DFT results

[r2SCAN] trigonal ScInGaN₃ [P3m1, no. 156], neutral Ga vacancy (V_Ga) (site 1 of 2), 36-atom cell, from the pure elements: formation energy E_f = 6.77 eV
[PBEsol] tetragonal Pd₁₀InHgSe₂ [I4/mmm, no. 139]: DOS within ~0.4 eV of EF = 0.362 states/eV per atom, energy of mixing ΔE_mix (reference states: Pd₅InSe and Pd₅HgSe, both in space group P4/mmm) = -3.082 meV atom⁻¹
[HSE06] rhombohedral Ag₆Cu [R3̄m, no. 166] (remark: doubtful: it includes the strain energy of another functional's geometry): E_form = 0.04 eV atom⁻¹
[PBEsol+DMFT] orthorhombic Mg₃CrN₄ [Pmn2₁, no. 31], Si-on-N substitution (Si_N) (site 1 of 3), 6.25% Si: maximum long-time d-shell magnetic moment in the paramagnetic phase = 1.057 Bohr magnetons, instantaneous d-shell moment (maximum over sites) = 1.958 Bohr magnetons
[HSE12s] tetragonal LaGa₆ [P4/nbm, no. 125]: calculated bandgap = 0.00 eV
[r2SCAN+SOC] hexagonal SrGa₅ [P6/mmm, no. 191], (112̄0)-oriented surface, 11.4 Å film: vacuum work function = 3.37 eV
[PBEsol] rhombohedral La₈Bi₃Te₄Se [R3̄m, no. 166], Mo-on-Bi substitution (Mo_Bi), 1 in 6: DOS within ~0.4 eV of EF = 0.499 states/eV per atom
[PBEsol] tetragonal Sc₂Zr₂BiAs [I4mm, no. 107], P-on-Bi substitution (P_Bi), 1 in 5: DOS within ~0.4 eV of EF = 0.818 states/eV per atom